{"formula": "Zn2GaAl3O8 (zinc gallium aluminum oxide)", "sg": "R-3m, No. 166", "xc": "DFT (PBEsol)", "C33 [GPa]": 386.1, "C44 [GPa]": 83.77, "Poisson's ratio (Hill)": 0.288, "polycrystalline P-wave velocity [km s⁻¹]": 8.087, "transverse acoustic velocity v_T in polycrystalline form [km s⁻¹]": 4.414, "Debye characteristic temperature from elastic data [K]": 687.6}
{"formula": "HfVCS", "sg": "P-6m2", "xc": "DFT (PBEsol)", "C33 [GPa]": 369.1, "C44 [GPa]": 155.1, "Poisson's ratio (Hill)": 0.227, "polycrystalline P-wave velocity [km s⁻¹]": 6.489, "transverse acoustic velocity v_T in polycrystalline form [km s⁻¹]": 3.857, "Debye characteristic temperature from elastic data [K]": 545.3}
{"formula": "LiZnSbO4", "sg": "I-4", "xc": "DFT (PBEsol)", "C33 [GPa]": 94.90, "C44 [GPa]": 34.27, "Poisson's ratio (Hill)": 0.351}
{"formula": "CuAu-ordered CuAlS2", "xc": "DFT (PBEsol)", "C33 [GPa]": 116.8, "C44 [GPa]": 46.45, "Poisson's ratio (Hill)": 0.332, "polycrystalline P-wave velocity [km s⁻¹]": 6.231, "transverse acoustic velocity v_T in polycrystalline form [km s⁻¹]": 3.126, "Debye characteristic temperature from elastic data [K]": 398.0}
{"formula": "HfTaSi2C4", "sg": "P3m1, No. 156", "xc": "DFT (PBEsol)", "C33 [GPa]": 375.0, "C44 [GPa]": 24.97, "Poisson's ratio (Hill)": 0.357, "polycrystalline P-wave velocity [km s⁻¹]": 5.969, "transverse acoustic velocity v_T in polycrystalline form [km s⁻¹]": 2.818, "Debye characteristic temperature from elastic data [K]": 406.5}
{"formula": "HfNb2Mo3 intermetallic", "sg": "P4/mmm, No. 123", "xc": "DFT (PBEsol)", "C33 [GPa]": 313.4, "C44 [GPa]": 43.05, "free-carrier plasma energy averaged over all directions [eV]": 7.116, "ω_p (basal plane) [eV]": 7.494, "ħω_p,c [eV]": 6.291, "⟨ρλ⟩ (orientational average) [10⁻¹⁶ Ω m²]": 6.330}
{"formula": "BaAuPb3", "sg": "I4mm", "xc": "AM05", "C33 [GPa]": 59.89, "C44 [GPa]": 9.24, "Poisson's ratio (Hill)": 0.401, "polycrystalline P-wave velocity [km s⁻¹]": 2.407, "transverse acoustic velocity v_T in polycrystalline form [km s⁻¹]": 0.979, "Debye characteristic temperature from elastic data [K]": 104.3}
{"formula": "YZn3Al2", "sg": "P6/mmm", "xc": "hybrid DFT (HSE06)", "C33 [GPa]": 160.8, "C44 [GPa]": 30.92, "Poisson's ratio (Hill)": 0.280, "polycrystalline P-wave velocity [km s⁻¹]": 4.760, "transverse acoustic velocity v_T in polycrystalline form [km s⁻¹]": 2.631, "Debye characteristic temperature from elastic data [K]": 333.6}
{"formula": "Zn4SSe2Te", "sg": "P-4m2", "xc": "GAM", "C33 [GPa]": 67.87, "C44 [GPa]": 33.62, "Poisson's ratio (Hill)": 0.266, "polycrystalline P-wave velocity [km s⁻¹]": 4.122, "transverse acoustic velocity v_T in polycrystalline form [km s⁻¹]": 2.329, "Debye characteristic temperature from elastic data [K]": 262.9}
{"formula": "CaPbSeO6", "sg": "P312, No. 149", "xc": "DFT (PBEsol)", "C33 [GPa]": 107.2, "C44 [GPa]": 37.07, "Poisson's ratio (Hill)": 0.303, "polycrystalline P-wave velocity [km s⁻¹]": 5.136, "transverse acoustic velocity v_T in polycrystalline form [km s⁻¹]": 2.730, "Debye characteristic temperature from elastic data [K]": 384.5}
{"formula": "AgZnPO4", "sg": "I-4, No. 82", "xc": "PBEsol+U", "C33 [GPa]": 91.11, "C44 [GPa]": 22.55, "Poisson's ratio (Hill)": 0.394, "polycrystalline P-wave velocity [km s⁻¹]": 4.823, "transverse acoustic velocity v_T in polycrystalline form [km s⁻¹]": 2.015, "Debye characteristic temperature from elastic data [K]": 281.1}
{"formula": "HfTiCu intermetallic", "sg": "P4/nmm, No. 129", "xc": "DFT (PBEsol)", "C33 [GPa]": 180.2, "C44 [GPa]": 76.87, "Poisson's ratio (Hill)": 0.306, "polycrystalline P-wave velocity [km s⁻¹]": 4.659, "transverse acoustic velocity v_T in polycrystalline form [km s⁻¹]": 2.462, "Debye characteristic temperature from elastic data [K]": 322.4}
{"formula": "K2CoO2F", "sg": "P-3m1", "xc": "hybrid DFT (HSE06)", "C33 [GPa]": 217.2, "C44 [GPa]": 56.25, "Poisson's ratio (Hill)": 0.237, "polycrystalline P-wave velocity [km s⁻¹]": 6.813, "transverse acoustic velocity v_T in polycrystalline form [km s⁻¹]": 3.998, "Debye characteristic temperature from elastic data [K]": 567.8}
{"formula": "Nb3W2Mo2 intermetallic", "sg": "R-3m, No. 166", "xc": "DFT (PBEsol)", "C33 [GPa]": 356.3, "C44 [GPa]": 116.8, "Poisson's ratio (Hill)": 0.326, "polycrystalline P-wave velocity [km s⁻¹]": 5.588, "transverse acoustic velocity v_T in polycrystalline form [km s⁻¹]": 2.841, "Debye characteristic temperature from elastic data [K]": 374.5}
{"formula": "ZnGeSe3", "sg": "R-3, No. 148", "xc": "DFT (PBEsol)", "C33 [GPa]": 25.28, "C44 [GPa]": 3.80, "Poisson's ratio (Hill)": 0.328}
{"formula": "CdHgZn2Se4 (cadmium mercury zinc selenide)", "sg": "P-42m, No. 111", "xc": "DFT (PBEsol)", "C33 [GPa]": 76.53, "C44 [GPa]": 28.82, "Poisson's ratio (Hill)": 0.342, "polycrystalline P-wave velocity [km s⁻¹]": 3.691, "transverse acoustic velocity v_T in polycrystalline form [km s⁻¹]": 1.809, "Debye characteristic temperature from elastic data [K]": 206.2}
{"formula": "Hf2GaAl3 intermetallic", "sg": "R-3m, No. 166", "xc": "DFT (PBEsol)", "C33 [GPa]": 251.5, "C44 [GPa]": 97.77, "Poisson's ratio (Hill)": 0.196, "polycrystalline P-wave velocity [km s⁻¹]": 5.484, "transverse acoustic velocity v_T in polycrystalline form [km s⁻¹]": 3.372, "Debye characteristic temperature from elastic data [K]": 433.4}
{"formula": "Co2PdAl3 intermetallic", "sg": "P4/mmm, No. 123", "xc": "DFT (PBEsol)", "C33 [GPa]": 236.2, "C44 [GPa]": 118.8, "Poisson's ratio (Hill)": 0.278, "polycrystalline P-wave velocity [km s⁻¹]": 6.727, "transverse acoustic velocity v_T in polycrystalline form [km s⁻¹]": 3.730, "Debye characteristic temperature from elastic data [K]": 537.1}
{"formula": "hexagonal InGaO3", "xc": "DFT (PBEsol)", "C33 [GPa]": 278.3, "C44 [GPa]": 92.47, "Poisson's ratio (Hill)": 0.320, "polycrystalline P-wave velocity [km s⁻¹]": 6.568, "transverse acoustic velocity v_T in polycrystalline form [km s⁻¹]": 3.381, "Debye characteristic temperature from elastic data [K]": 498.3}
{"formula": "ScInS2", "sg": "R-3m", "xc": "WC", "C33 [GPa]": 117.1, "C44 [GPa]": 31.57, "Poisson's ratio (Hill)": 0.259, "polycrystalline P-wave velocity [km s⁻¹]": 4.883, "transverse acoustic velocity v_T in polycrystalline form [km s⁻¹]": 2.786, "Debye characteristic temperature from elastic data [K]": 330.4}
{"formula": "V5RuSi2", "sg": "P-4m2", "xc": "DFT (PBEsol)", "C33 [GPa]": 469.2, "C44 [GPa]": 126.9, "Poisson's ratio (Hill)": 0.251, "polycrystalline P-wave velocity [km s⁻¹]": 7.790, "transverse acoustic velocity v_T in polycrystalline form [km s⁻¹]": 4.491, "Debye characteristic temperature from elastic data [K]": 639.7}
{"formula": "Te2As2Se", "sg": "R-3m", "xc": "rev-vdW-DF2", "C33 [GPa]": 39.78, "C44 [GPa]": 22.17, "Poisson's ratio (Hill)": 0.236}
{"formula": "CaPd3Ge (calcium palladium germanide)", "sg": "P4mm, No. 99", "xc": "DFT (PBEsol)", "C33 [GPa]": 193.3, "C44 [GPa]": 38.97, "free-carrier plasma energy averaged over all directions [eV]": 4.482, "ω_p (basal plane) [eV]": 4.161, "ħω_p,c [eV]": 5.064, "⟨ρλ⟩ (orientational average) [10⁻¹⁶ Ω m²]": 19.26}
{"formula": "Y3RuAl3Si2 (yttrium ruthenium aluminum silicide)", "sg": "P-62m, No. 189", "xc": "SG4", "C33 [GPa]": 192.7, "C44 [GPa]": 102.2, "Poisson's ratio (Hill)": 0.211, "polycrystalline P-wave velocity [km s⁻¹]": 6.395, "transverse acoustic velocity v_T in polycrystalline form [km s⁻¹]": 3.870, "Debye characteristic temperature from elastic data [K]": 477.9}